crystal; case; functional; remark; result
(2×2)-O/Ru(0001) (0.25 ML, hcp hollow); Al atom (bonded to 3 C, and to O of the surface) of intact adsorbed AlEt3, surface coverage 0.99 nm⁻²; PBEsol ΔSCF on r²SCAN+rVV10 geometries; not checked against measurements; core-level Al 2p3/2 binding-energy shift (relative to Al bonded to 3 C in gaseous AlEt3, after adding the adsorbate-free surface's work function) -1.81 eV
a-Al2O3 with OH coverage of 7.2 nm⁻²; "surface Al atom (bonded to 5 O, and to O of the adsorbate; 1.9 Å below the adsorbate-free surface's top heavy atom) beside intact adsorbed acetone, surface coverage 0.90 nm⁻²"; PBEsol ΔSCF on r²SCAN+rVV10 geometries; "one small patch, and a learned potential made the glass; the surface is metastable, as it has a lower form"; binding energy offset of the aluminum 2p3/2 photoemission peak from the substrate's own peak 0.65 eV
gaseous trimethylaluminium dimer (Al2Me6); "Al atom (bonded to 4 C; one of 2 alike), isolated gas-phase molecule"; r²SCAN ΔSCF on r²SCAN+rVV10 geometries; its lab check passed, but lacked some of these elements; "XPS chemical shift of Al 2p3/2 vs. Al bonded to 3 Cl in AlCl3(g) -3.67 eV; initial-state Al 2p3/2 chemical shift referenced to Al bonded to 3 Cl atoms in the free AlCl3 molecule -3.30 eV; final-state contribution to the Al 2p3/2 core-level shift relative to Al bonded to 3 Cl in gas-phase AlCl3 -0.37 eV"
β-Si3N4(0001) (6.0 NH2/nm², 6.0 NH/nm²); "Al atom (in C2H6Al; bonded to 2 C, and to 3 N of the surface) of the adsorbed product of the step N-H* + AlMe3 → N-AlMe2* + CH4, surface coverage 0.67 nm⁻²"; HSE06 ΔSCF on r²SCAN+rVV10 geometries; "not checked against measurements; the product may have lower forms"; aluminum 2p3/2 core-electron binding energy shift (ΔCEBE) from Al bonded to 3 C in an isolated Al(CH₃)₃ molecule -2.68 eV
a-InGaZnO4 with OH coverage of 6.9 nm⁻²; "Al atom (in C2H6Al; bonded to 2 C, and to 2 O of the surface) of reacted AlMe3 (split into C2H6Al (on O) and CH3 (on Ga)), surface coverage 0.86 nm⁻²"; PBEsol ΔSCF on r²SCAN+rVV10 geometries; "not checked against measurements; one small patch, and a learned potential made the glass; the surface is metastable, as it has a lower form; other products may be lower"; aluminum 2p3/2 core-electron binding energy shift (ΔCEBE) from Al bonded to 3 C in an isolated Al(CH₃)₃ molecule -1.65 eV
bare NiAl(110); "surface Al atom (bonded to 8 Ni and 6 Al; 2.1 Å below the surface's top heavy atom; one of 8 alike)"; r²SCAN ΔSCF on r²SCAN+rVV10 geometries; its lab check passed, but had no case like this; "binding energy offset of the aluminum 2p3/2 photoemission peak from the substrate's own peak -0.15 eV; initial-state part of BE(Al 2p3/2) − BE(substrate Al 2p3/2) -0.13 eV; relaxation contribution to the Al 2p3/2 chemical shift with respect to the substrate peak -0.02 eV"
bare AlN(10-10); "Al atom (in CH3AlCl; bonded to C and Cl, and to 2 N and Al of the surface) of reacted AlMe2Cl (split into CH3AlCl (on Al and N) and CH3 (on Al)), coverage 1.08 per nm²"; HSE06 ΔSCF on r²SCAN+rVV10 geometries; "not checked against measurements; other products may be lower"; Al 2p3/2 binding energy shift relative to Al bonded to 2 C and Cl in gas-phase AlMe2Cl -1.64 eV
(101)-oriented α-cristobalite SiO2 with a single-silanol surface concentration of 4.9 × 10¹⁴ cm⁻²; "Al atom (in C4H10AlO4; bonded to 2 O, and to 2 O of the surface) of the adsorbed product of the step O-AlMe(OiPr)* + O3 → O-Al(OiPr)(OOOMe)* (earlier: AlMe2(OiPr) monomer binds at O-H and loses Me as CH4), surface coverage 0.61 nm⁻²"; r²SCAN ΔSCF on r²SCAN+rVV10 geometries; "not checked against measurements; the product may have lower forms"; "shift in aluminum 2p3/2 binding energy from that of aluminum bonded to O and 2 C in dimethylaluminium isopropoxide vapour 0.84 eV; initial-state part of the Al 2p3/2 shift (relative to Al bonded to O and 2 C in gaseous AlMe2(OiPr)) 1.37 eV; final-state (screening) part of the Al 2p3/2 shift (relative to Al bonded to O and 2 C in gaseous AlMe2(OiPr)) -0.53 eV"